First-principles data

Task: estimate the HSE06-D3(BJ)//r2SCAN+rVV10 result for the reaction O-AlH2(NEtMe2)* + O3 → O-AlH(NEtMe2)(OOOH)* (oxidant's insertion; following O-H* + AlH3(NEtMe2) → O-AlH2(NEtMe2)* + H2; the grafted Al is bonded to one O of the surface) on α-cristobalite SiO2(101) with 4.9 single silanols per nm² (1.63 nm² cell) (remark: not checked against measurements).
Answer: E_ads before reaction (negative = bound) -0.26 eV, overall reaction energy, from the separated reactants to the product -4.16 eV and E(product, best site found) − E(separated reactants) -4.34 eV